formula	case	theory	remark	result
reaction Zr(N(CH3)2)* + H* → Zr* + HN(CH3)2* on Si-terminated ZrSi2(021) (axes c < a < b)	-	RPBE//rev-vdW-DF2	-	activation barrier from the separately adsorbed reactants 2.51 eV
bare bixbyite In2O3(111)	surface O atom (bonded to H and 3 In; 0.1 Å above the adsorbate-free surface's top heavy atom) beside reacted acetylacetone (enol) (split into C5H7O2 (on In) and H (on O)), coverage 0.56 per nm²	r2SCAN ΔSCF on r2SCAN+rVV10 geometries	other products may be lower	core-level O 1s binding energy (from the vacuum level of the adsorbate-free surface, calibrated to one measured line) 536.99 eV; core-level O 1s binding-energy shift (relative to the substrate's own line) 2.05 eV; initial-state part of the O 1s shift (relative to the substrate's own line) 0.84 eV; final-state (screening) part of the O 1s shift (relative to the substrate's own line) 1.21 eV